Calculated properties

When NiRuCu$_3$ [Imm2, orthorhombic] is calculated with DFT-PBEsol, the density of states within about 0.2 eV of the Fermi energy is 0.920 states/eV per atom.
When BaMg2Si2O7 [C2/c] (+4.5% biaxial strain in the (001) plane, other dimensions held) is calculated with DFT-PBEsol, the softest optical mode frequency at q = 0 (negative if unstable) is 23.58 cm^-1.
We ran DFT (r2SCAN) on Sc$_2$GeS$_4$ [Fd$\bar{3}$m, cubic] and found that its heat of formation is -1.58 eV/atom.
We ran rVV10 on C$_5$H$_5$FIN [P2$_1$/m, monoclinic] (remark: doubtful) and found that its harmonic mean of the directional hole effective masses is 2.140 m_0.
We ran vdW-DF-cx on MoRh4 [I4/mmm] (remark: doubtful) and found that its density of states within about 0.2 eV of the Fermi energy is 1.134 states/eV per atom.
When RbZn$_2$Br$_5$ [C2, monoclinic] (keeping the RbZn$_2$I$_5$ lattice) is calculated with M05-2X, the calculated E$_{gap}$ is 7.35 eV.
We ran MN12-SX on Zr$_2$Hf$_2$C$_3$N [R$\bar{3}$m, rhombohedral] and found that its calculated E$_{gap}$ is 0.00 eV.
We ran DFT (r2SCAN) on BaIrRh$_2$In$_4$ [R$\bar{3}$m, rhombohedral] and found that its heat of formation is -0.41 eV/atom.